Computed values

- SrPtPb in P63/mmc: HSE calculated electronic band gap 0.00 eV
- orthorhombic Ag₂ZnCl₄ in Aem2: HSE calculated electronic band gap 3.16 eV
- YGa in Cmcm, +2% uniaxial strain along [100], other dimensions held: HSE12s calculated electronic band gap 0.00 eV
- CCl2F2 in Fdd2, at 4 GPa: B1WC calculated electronic band gap 7.30 eV
- rhombohedral Ag₆AsPO₈ in R3, -1.5% equibiaxial strain in (101̄0): GW (G0W0@PBE) calculated electronic band gap 1.35 eV
- tetragonal BaCu₂O₂ in I4₁/amd, +1% strain applied along the [100] axis: GGA-PBEsol calculated electronic band gap 1.26 eV
- monoclinic C₁₆H₁₂Te₂ in P2₁: r²SCANh calculated electronic band gap 2.77 eV
- trigonal Ga₄AlBAs₆ in P3m1, +2% equibiaxial strain in (112̄0): r²SCAN0 calculated electronic band gap 1.38 eV
- triclinic C₁₂H₄I₄O₂S₄ in P1̄, +1% equibiaxial strain in (100): LDA calculated electronic band gap 0.00 eV
- tetragonal MnCoS₂ in P4̄m2: HSE calculated electronic band gap 0.00 eV
- Ti6CoAg in I4/mmm: r²SCAN calculated electronic band gap 0.00 eV
- ZnSe in P63mc: GW (G0W0@PBE) calculated electronic band gap 2.23 eV; vs experimental value: ZnSe (F-43m): band gap 2.6 eV (300 K)
- tetragonal indium monobismuthide in P4/nmm, +2% [110] uniaxial strain, lateral dimensions fixed: HSE calculated electronic band gap 0.00 eV
- cubic LiNbCoAl in F4̄3m: HSE calculated electronic band gap 0.99 eV
- rhombohedral barium carbonate in R32: HSE calculated electronic band gap 5.98 eV
- tetragonal Ag₆GeSO₈ in I4₁/amd: r²SCAN-L calculated electronic band gap 0.00 eV